Computed values

hexagonal graphite (C), P_{C} (site 1 of 2), substituted fraction x = 1/48 by rVV10 → unit-cell edge length a 2.488 angstrom, c lattice constant 6.863 angstrom, average distance from the impurity site to the 3 nearest atoms 1.693 angstrom, change in cell volume per atom 3.821 %
LiGaSe2, (11-20) film, about 8 Å thick (on the ordered crystal's own axes), with Te for the outermost Se by HSE → ionization potential (IP) 6.3 eV
monoclinic YLuLa2O6 in No. 6 by r²SCAN → calculated energy band gap 4.5 eV
tetragonal ZnPtY2 in No. 123, Al_{Zn}, substituted fraction x = 1/8 by r²SCAN → energy of substitution -0.1 eV